formula	system	theory	remark	result
Si₂Ge-back-bonded Ge dangling bond near the interface of SiO<sub>2</sub> with strain-free Si<sub>0.75</sub>Ge<sub>0.25</sub>(001)	at a depth of 1.4 Å in the Si<sub>0.75</sub>Ge<sub>0.25</sub> from interface 1	TASK	one site in one model; the same calculation in HSE06 failed its lab check on Si and SiC	transition level above valence band of Si0.75Ge0.25 (0/-1) 0.68 eV
N on Si's site near the interface of HfO2/SiO2 on Si0.75Ge0.25(001) strained to Si	2.7 Å from interface 1 into the Si<sub>0.75</sub>Ge<sub>0.25</sub>, whose upper (001) face abuts SiO<sub>2</sub>	r²SCAN	one site in one model; one charge is only metastable; the same calculation in HSE06 missed its lab check	transition level above valence band of Si0.75Ge0.25 (+1/0) -0.55 eV